RPBE//r2SCAN+rVV10 predicts that a neutral S atom on As's site in clean GaAs(001)-c(4×4)β surface (A = 1.28 nm² per surface cell) (remark: r2SCAN+rVV10 missed its lab check; may include the trapping of the dopant's carrier) has a surface segregation energy relative to the eighth atomic layer (negative when favoured) of 0.35 eV, a segregation energy from the eighth atomic layer to the fourth atomic layer (negative if favourable) of -0.51 eV and an E_seg(8→6) (negative = favourable) of -0.12 eV.